DFT results

Calculations on monoclinic KTlOs2O8 in C2/m with r²SCAN yield an energy separation to the next valence band of the same spin of 2.58 eV.